ZrSiC2 (P3m1), (11-20) surface, 8.2 Å film by DFT-HSE06 (remark: doubtful: the cells may differ in a second way, such as a distortion that only some of them made, so their differences needn't come from the stated change) → EA 2.8 eV
Zn, (0001) film, about 7 Å thick, with Ga for the outermost Zn by r2SCAN+D3(BJ) → calculated band gap 0.0 eV
rhombohedral In₂CTe (R3m, #160), Sb dopant on a Te site (Sb_Te), 1 in 7 by DFT-PBEsol → average DOS within approximately ±0.4 eV of the Fermi level 0.131 states/eV per atom
trigonal ordered In₀.₂₅Ga₀.₇₅Te₀.₅S₀.₅ (P3m1, #156), neutral Ga vacancy (V_Ga) (site 2 of 3), 32-atom cell by r2SCAN+D3(BJ) → average nearest-neighbor outward relaxation at the defect site -0.308 Å, maximum host-atom displacement Δr_max 0.910 Å